Calculated properties

We ran r2SCAN meta-GGA on In6P5As [Pmm2] and found that its formation energy is -0.38 eV per atom.